First-principles data

PBE gives YPtSi (Pnma) a heat of formation of -1.21 eV atom⁻¹.
r2SCANh predicts that Tl2TiGe3O9 (P63/m) has a heat of formation of -1.95 eV atom⁻¹.
r2SCAN+U predicts that AgWF8 (P21) has a heat of formation of -2.30 eV atom⁻¹.
r²SCAN gives RbTl3Br4 (P3m1) a heat of formation of -1.19 eV atom⁻¹.